DFT results

Ba2NaOsO6 (Fm-3m), Cs substituting for Ba, 1 in 8 by vdW-DF-C09 => largest spin moment on one atom 0.000 μB
Sr$_2$MnO$_4$ (I4/mmm) by WC => largest spin moment on one atom 2.552 μB; vs lab value: ordered moment 2.42 μB (K2NiF4 type, for Mn, along c, neutron diffraction)
perovskite CaMnO$_3$ (Pnma), (100) surface, slab thickness = 5.4 Å by LDA (remark: not the ground state) => largest spin moment on one atom 2.804 μB
rhombohedral CrBr$_3$, sheet, 2 layers thick by r2SCAN+rVV10 => largest spin moment on one atom 3.044 μB
orthorhombic Cl3Cs2F3Pt (Fmm2, #42), neutral antisite Cl on the Pt sublattice, cell size N_atoms = 36 by r²SCAN (remark: doubtful: the cell's symmetry or starting geometry may have kept it from a lower structure) => largest spin moment on one atom 0.350 μB
chalcopyrite MgSiN$_2$, neutral N$_\text{i}$, 32-atom supercell by r²SCAN (remark: doubtful) => largest spin moment on one atom 0.463 μB
H$_4$MnO$_2$Cl$_2$ (C2/m) by revTPSS (remark: not the ground state) => largest spin moment on one atom 4.465 μB
MnZnS$_2$ (P4/mmm) by HSE06 => largest spin moment on one atom 4.327 μB